compound	space group	functional	result
tetragonal TaRu<sub>2</sub>Rh	No. 123	r2SCAN	interband part of Im ε(ω) at a photon energy of 0.5 eV 78; interband part of Im ε(ω) at a photon energy of 0.75 eV 49; interband part of Im ε(ω) at a photon energy of 1 eV 36; interband part of Im ε(ω) at a photon energy of 1.25 eV 30; interband part of Im ε(ω) at a photon energy of 1.5 eV 26; interband part of Im ε(ω) at a photon energy of 2 eV 26
Ca2CrAsO6	P21/m	r2SCAN+U	m*<sub>h</sub>,b 3.2 mₑ; hole effective mass at 6 degrees from the direction perpendicular to the ab plane 4.7 mₑ; effective mass of holes at 6° to the a-axis 16 mₑ